Crystal & Space group & Functional & Volume [Å³/atom] \\
\hline
ScBN2 & P3m1, no. 156 & GGA-PBE & 10.3 \\